Simulation summary

With MACE-MPA-0 (machine-learned potential), we obtain for LiGeBiSe<sub>3</sub> in P3m1, #156 a C44 of 10.30 GPa, a ν<sub>VRH</sub> of 0.321, a polycrystalline longitudinal elastic wave velocity v<sub>l</sub> of 3.049 km/s, a polycrystalline transverse sound velocity of 1.566 km/s and a Θ<sub>D</sub> (elastic) of 180.2 K.
Calculations on CdZrF<sub>6</sub> in R-3, #148 with r2SCAN meta-GGA (remark: doubtful: the cell is unstable against strain in DFT) yield a C44 of 22.90 GPa, a ν<sub>VRH</sub> of -0.103, a polycrystalline longitudinal elastic wave velocity v<sub>l</sub> of 2.264 km/s, a polycrystalline transverse sound velocity of 1.674 km/s and a Θ<sub>D</sub> (elastic) of 208.7 K.
With HSE12, we obtain for TiSn<sub>3</sub>SSe<sub>7</sub> in P3m1, #156 (under 2 GPa) a calculated band gap E<sub>g</sub> of 0.91 eV.
Calculations on simple cubic Bi in Pm-3m with GGA-PBEsol yield a density of states N(E) averaged over approximately E<sub>F</sub> ± 0.2 eV of 0.537 states/eV per atom and an average Fermi velocity of 17.16 10⁵ m/s.